Simulation summary

Pd$_{5}$AgP in P4/mmm, #123 by TASK (remark: not checked against measurements) → Fermi surface area summed over both spins 23.0 Å⁻², mean Fermi velocity 7.12 ×10⁵ m/s, density of states at the Fermi level 0.336 states/(eV atom)
gaseous TiCl3(OH) by PBE0-D3(BJ) → Ti-Cl distance (centre to ligand) 2.180 Å, Ti-O distance (centre to ligand) 1.748 Å, intrinsic atomic orbital charge on the central Ti 1.29 e, Bader charge on the central Ti 2.16 e
Pca2_1 Hf$_{0.5}$Zr$_{0.5}$O$_{2}$:(Gd,Ce) with 12.5% Gd and 6.25% Ce on the cation sublattice and 3.12% charge-compensating V_O on the O sublattice, fully relaxed, single Hf$_{13}$Zr$_{13}$Gd$_{4}$Ce$_{2}$O$_{62}$ SQS by r2SCAN+rVV10 (remark: the polar phase is strongly distorted; a more distorted form of the stress-free polar phase is lower; linear only in small fields) → mean static permittivity (at fixed strain) 38.1, static permittivity along the long axis a (at fixed strain) 24.4, static permittivity along b (at fixed strain) 32.3, static permittivity along the polar axis c (at fixed strain) 57.5
antipolar orthorhombic (Pbca) HfO2 with Ba on 3.12% of the cation sites and compensating vacancies on 1.56% of the O sites, clamped to the polar phase's (001) plane at +2% biaxial strain, in its own lowest orientation, one quasi-random Hf31BaO63 cell by r2SCAN+rVV10 → volume per cation site 33.83 Å³, mean in-plane stress (positive if tensile) 6.0 GPa